DFT results

tetragonal PtCu6Au (space group P4/mmm, no. 123) by r2SCAN meta-GGA -> formation enthalpy -0.11 eV/atom
tetragonal Mn2VO6 (space group P42/mnm, no. 136) by r2SCAN+U -> formation enthalpy -2.07 eV/atom
tetragonal Gd2ReO5 (space group P4/n, no. 85) by r2SCAN meta-GGA -> formation enthalpy -3.02 eV/atom
hexagonal Sc3RhPdGa3Ge (space group P-6, no. 174) by r2SCAN meta-GGA -> formation enthalpy -0.88 eV/atom
monoclinic CsCeSnSe3 (space group P21/m, no. 11) by r2SCAN+rVV10 -> formation enthalpy -1.49 eV/atom
rhombohedral CaLaAsS (space group R3m, no. 160) by r2SCAN+rVV10 -> formation enthalpy -2.07 eV/atom
monoclinic Ta2VSe4 (space group C2/m, no. 12) by r2SCAN meta-GGA -> formation enthalpy -0.95 eV/atom
ThCr2Si2-type CeNi2As2 by r2SCAN meta-GGA -> formation enthalpy -0.86 eV/atom